Simulation summary

Crystal  Space group  Theory  Result
Y5Pt intermetallic  C2/m, no. 12  DFT-r2SCAN  Y–Pt nearest-neighbor distance 2.90 angstrom; shortest Y–Y distance 3.39 angstrom
scandium sulfide Sc3S  Cmcm, no. 63  DFT-r2SCAN  ⟨V_Bader⟩(Sc) 17.8 Å³; ⟨V_Bader⟩(S) 24.1 Å³